With r2SCAN+rVV10, we obtain for RhCoNi<sub>3</sub> in Imm2, no. 44 (remark: doubtful: it includes the strain energy of another functional's geometry) a RhCo<sub>4</sub>–RhNi<sub>4</sub> mixing energy (Immm endmembers as reference) of -8.250 meV atom⁻¹.